| Crystal | System | Functional | Remark | Quadrupole coupling C_Q of ¹¹⁵In [MHz] | Field-gradient asymmetry η |
|---|---|---|---|---|---|
| a-InGaZnO4 | In atom (neighbours O at 2.03, 2.13, 2.17 and 2.22 Å; H at 1.78 Å; nearest metal Zn at 3.02 Å; 1.78 Å from the defect) at an O vacancy holding two H (charge +2; as one H on metal and a hydroxyl; the missing O was bonded to 3 In; nearest metals In at 2.0 Å, In at 2.1 Å, In at 2.3 Å, Zn at 3.1 Å and In at 3.2 Å) | r2SCAN meta-GGA | such values missed their lab check, which had only other elements; a learned potential made the glass | 414 | 0.82 |